Calculated properties

According to r²SCAN, MoO3 (molybdenum(VI) oxide) in Pc has a bulk/shear modulus ratio of 1.25, a longitudinal sound velocity vL of 4.00 km/s, a vt of 2.49 km/s, an average elastic wave velocity vm of 2.74 km/s, a θD of 342 K and a minimum lattice thermal conductivity of 0.88 W/mK. In experiments on MoO3 (Pnma), the Debye temperature is 340 K (calorimetric, specific heat).
According to r²SCAN, ThRh4B4 in P42/nmc (remark: metallic, and in good metals electrons carry most of the heat) has a bulk/shear modulus ratio of 2.52, a longitudinal sound velocity vL of 6.02 km/s, a vt of 3.07 km/s, an average elastic wave velocity vm of 3.44 km/s, a θD of 446 K and a minimum lattice thermal conductivity of 1.3 W/mK.